Simulation summary

## cubic Ni (nickel) [Fm-3m, no. 225], close-packed step with a triangular microfacet (type B) between (111) terraces, non-reconstructed (775) vicinal slab, 1 ML step height, 13.4 Å terrace width
r2SCAN+rVV10 on rescaled PBEsol geometries results
remark: such dipoles came out smaller than the few measured ones
step dipole moment per period (positive if it lowers the work function): 0.175 D